We ran GGA-PBEsol on ordered AlP₀.₇₅Sb₀.₁₂₅As₀.₁₂₅ (space group R3m, #160) (remark: doubtful: the cell and its end members may not have kept one structure) and found that its alloy formation enthalpy from the R3m parent compounds Al₄P₃As and Al₄P₃Sb is 2.046 meV per atom.